First-principles data

Compound  Symmetry  Method  Result
CsK3GaI5  P1  DFT-PBEsol  average bond length from Cs to its 6 closest atoms 3.673 angstrom
monoclinic Ac3KCs2Te6  C2/m  DFT-r2SCAN  average bond length from Cs to its 6 closest atoms 3.823 angstrom; average bond length from K to its 6 closest atoms 3.777 angstrom